silicon-doped HfO₂, orthorhombic, space group Pbcn (No. 60), 6.25% cation-site doping, film constrained in plane to the (001) net of the polar phase, biaxially strained by 0%, own lowest-energy orientation, alloy modeled by one Hf₃₀Si₂O₆₄ SQS by HSE06 on r²SCAN+rVV10 geometries (remark: not checked against measurements) → theoretical energy gap (counting any defect levels) 5.94 eV
wurtzite AlN co-doped with Mg (8.33% of cation sites) and Hf (8.33% of cation sites), cell relaxed to zero stress, single Al₄₀Mg₄Hf₄N₄₈ SQS, lowest-energy polarization inversion path found with no imposed uniformity, 48 f.u. by HSE06 on r²SCAN+rVV10 geometries → theoretical energy gap (at the transition state) 3.60 eV
rutile cell of 8 TiO₂ formula units with 2 Ti replaced with Y and 2 H inserted interstitially, lowest arrangement found, stress-free, space group Ima2 by HSE06 on r²SCAN+rVV10 geometries (remark: not checked against measurements) → theoretical energy gap 4.08 eV
polar orthorhombic (Pca21) Hf0.5Zr0.5O2, (001) film at -1% biaxial strain, one quasi-random Hf16Zr16O64 cell by PBEsol (remark: not checked against measurements) → theoretical energy gap 4.04 eV
perovskite phase of SrTiO₃, (001) epilayer, biaxial strain 0%, SG Cc by DD-PBE0 on r²SCAN+rVV10 geometries (remark: not checked against measurements; its symmetry isn't settled) → theoretical energy gap 3.44 eV
an antiparallel bilayer of HfS2 in AbC AcB stacking, at +4% biaxial strain, sites lettered from the bottom, anions in capitals by HSE06 on r²SCAN+rVV10 geometries (remark: not checked against measurements) → theoretical energy gap 2.37 eV
monolayer NbOBr₂ (NbOI₂ type), +2% in-plane biaxial strain, relaxed starting from a polar phase by r2SCAN (remark: not checked against measurements) → theoretical energy gap 1.23 eV
P21/c monoclinic phase of ZrO₂ with Si dopants occupying 6.25% of cation sites, film constrained in plane to the (001) net of the polar phase, biaxially strained by -1%, own lowest-energy orientation, alloy modeled by one Zr₃₀Si₂O₆₄ SQS by HSE06 on r²SCAN+rVV10 geometries (remark: not checked against measurements; the monoclinic phase is strongly distorted) → theoretical energy gap (counting any defect levels) 5.54 eV
180° domain wall on the (112̄0) plane in wurtzite MgS, armchair inversion domain wall, biaxial strain of -3% normal to the polar axis by r²SCAN+rVV10 (remark: not checked against measurements; small changes of the gap are unreliable) → theoretical energy gap (of a single domain, on the supercell's k-mesh) 4.21 eV, theoretical energy gap (with the walls, on the supercell's k-mesh) 4.27 eV, upward shift of the valence band top from its single-domain position -0.02 eV, CBM shift with respect to the single domain 0.04 eV
NaCl-type MgO with 4 Ba substituted for Mg per 16 formula units, single quasirandom supercell with P1 symmetry at zero stress by LDA (remark: not checked against measurements; the rock-salt cell is probably only metastable; the rock-salt cell is partly reconstructed) → theoretical energy gap 3.16 eV
monoclinic (P21/c) ZrO2 with Sn on 18.8% of the cation sites, stress-free, one quasi-random Zr26Sn6O64 cell by PBEsol (remark: not checked against measurements) → theoretical energy gap (counting any defect levels) 3.20 eV
wurtzite-structure AlN with 33.3% of its cation sites occupied by Sc, (0001) thin film under -2% biaxial strain, one quasirandom Al₃₂Sc₁₆N₄₈ supercell by HSE06 on r²SCAN+rVV10 geometries (remark: this method missed its lab check) → theoretical energy gap (counting any defect levels) 4.85 eV
antipolar Pbca-ZrO₂ with 3.12% of the host cations replaced by magnesium and 1.56% of the oxygen sites left vacant to compensate, film constrained in plane to the (001) net of the polar phase, biaxially strained by -1%, own lowest-energy orientation, alloy modeled by one Zr₃₁MgO₆₃ SQS by r²SCAN+rVV10 (remark: not checked against measurements) → theoretical energy gap (counting any defect levels) 4.07 eV
monoclinic ZrO₂, space group P21/c, doped with nickel (9.38% of cation sites) and containing 4.69% compensating oxygen vacancies, zero pressure, one Zr₂₉Ni₃O₆₁ SQS by r2SCAN (remark: not checked against measurements) → theoretical energy gap (counting any defect levels) 2.20 eV
anatase TiO₂:Te (3 Te_Ti per 8 f.u.), single quasirandom supercell with P1 symmetry at zero stress by LDA (remark: not checked against measurements; the anatase cell is partly reconstructed) → theoretical energy gap 2.27 eV
wurtzite Al0.75Sc0.25N with Zn on 4.17% of the cation sites and Hf on 4.17% of the cation sites, stress-free, one quasi-random Al32Sc12Hf2Zn2N48 cell by HSE06 (remark: this method missed its lab check) → theoretical energy gap (counting any defect levels) 4.15 eV